Calculated properties

| compound | case | functional | remark | AR [fΩ m²] | average reflection probability R [%] | Landauer–Büttiker conductance per unit area [×10¹⁵ S/m²] |
|---|---|---|---|---|---|---|
| ~7 Å melt-quenched RuO$_{2}$ barrier between hcp Ru(0001) contacts | the lowest in energy of 3 small samples, listed from the bottom up, close-packed rows parallel | PBEsol + Landauer transport | the same calculation in r2SCAN missed its lab check on sharp joins of pure metals; a learned potential made the glass; the film has reacted with the leads; its magnetic state is unsure | 2.37 | 79.9 | 0.3378 |